Calculated properties

Q: What does PET-MAD-S 1.6+D3(BJ) (machine-learned potential) give for Ti$_2$Pt$_2$GeSi (space group R3m) ((11$\bar{2}$0)-plane biaxial strain: -1%)?
A: The elastic strain energy is 3.366 meV/atom and the average of the two in-plane principal stresses (tension taken as positive) is -3.142 GPa.

Task: estimate the PET-OMat-S (machine-learned potential) result for D022 Mn$_3$Ga ([100] axis strained uniaxially by +3%).
Answer: mean atomic volume 12.5 A^3/atom